When electron carriers in ordered Mg0.5Zn0.5Te (Pmn2_1, orthorhombic) is calculated with HSE06 + SOC, the peak thermoelectric power factor per relaxation time at 300 K for a thermopower magnitude of 100 μV/K or more is 1.6 ×10¹⁰ W/(m K² s). When holes in Ga2GeS (I-42d, tetragonal) is calculated with r2SCAN + SOC (remark: The undoped crystal's own electrons and holes change the coefficient by 10 μV/K or more up to 10¹⁸ per cm³ at 900 K, and the second set's often at heavier doping and lower temperature too. Those values hang on the gap, and on giving electrons and holes the same relaxation time. r2SCAN usually makes a gap too narrow. HSE06 gives these bands a gap of 1.54 eV), the maximum PF/τ at 300 K is 28 ×10¹⁰ W/(m K² s), the maximum PF/τ at 600 K is 65 ×10¹⁰ W/(m K² s) and the maximum PF/τ at 900 K is 93 ×10¹⁰ W/(m K² s). When holes in Ga2AuAgTe4 (I-4, tetragonal) is calculated with r2SCAN + SOC (remark: The undoped crystal's own electrons and holes change the coefficient by 10 μV/K or more up to 10¹⁸ per cm³ at 300 K, up to 10¹⁹ at 600 K and up to 10¹⁹ at 900 K, and the second set's often at heavier doping and lower temperature too. Those values, of which some even have their sign reversed, hang on the gap, and on giving electrons and holes the same relaxation time. r2SCAN usually makes a gap too narrow. HSE06 gives these bands a gap of 0.58 eV), the peak thermoelectric power factor per relaxation time at 300 K for a thermopower magnitude of 100 μV/K or more is 4.2 ×10¹⁰ W/(m K² s), the peak thermoelectric power factor per relaxation time at 600 K for a thermopower magnitude of 100 μV/K or more is 15 ×10¹⁰ W/(m K² s) and the peak thermoelectric power factor per relaxation time at 900 K for a thermopower magnitude of 100 μV/K or more is 32 ×10¹⁰ W/(m K² s). We ran HSE06 + SOC on holes in Sr6CdSnB6O18 (R-3, rhombohedral) (remark: The holes are so heavy that they may hop rather than move in bands, which the calculation assumes) and found that its maximum PF/τ at 300 K is 8.4 ×10¹⁰ W/(m K² s), its maximum PF/τ at 600 K is 7.8 ×10¹⁰ W/(m K² s) and its maximum PF/τ at 900 K is 6.9 ×10¹⁰ W/(m K² s). When electrons in Sr3Si2B6O16 (P-1) is calculated with r2SCAN + SOC, the peak thermoelectric power factor per relaxation time at 600 K for a thermopower magnitude of 100 μV/K or more is 7.9 ×10¹⁰ W/(m K² s) and the peak thermoelectric power factor per relaxation time at 900 K for a thermopower magnitude of 100 μV/K or more is 15 ×10¹⁰ W/(m K² s). We ran r2SCAN + SOC on electron carriers in PbSe (lead selenide) (P6_3mc, hexagonal) (remark: The undoped crystal's own electrons and holes change the coefficient by 10 μV/K or more up to 10¹⁹ per cm³ at 300 K, up to 10¹⁹ at 600 K and up to 10²⁰ at 900 K, and the second set's often at heavier doping and lower temperature too. Those values hang on the gap, and on giving electrons and holes the same relaxation time. r2SCAN usually makes a gap too narrow. HSE06 gives these bands a gap of 0.11 eV) and found that its maximum PF/τ at 300 K is 13 ×10¹⁰ W/(m K² s), its maximum PF/τ at 600 K is 35 ×10¹⁰ W/(m K² s) and its maximum PF/τ at 900 K is 61 ×10¹⁰ W/(m K² s). When electrons in SrAl2(PO4)2F2 (P212121) is calculated with r2SCAN + SOC, the maximum PF/τ at 300 K is 3.7 ×10¹⁰ W/(m K² s), the maximum PF/τ at 600 K is 9.6 ×10¹⁰ W/(m K² s) and the maximum PF/τ at 900 K is 15 ×10¹⁰ W/(m K² s). When holes in Al4GeO8 (C2/m) is calculated with r2SCAN + SOC (remark: The holes are so heavy that they may hop rather than move in bands, which the calculation assumes), the maximum PF/τ at 300 K is 8.5 ×10¹⁰ W/(m K² s), the maximum PF/τ at 600 K is 13 ×10¹⁰ W/(m K² s) and the maximum PF/τ at 900 K is 16 ×10¹⁰ W/(m K² s).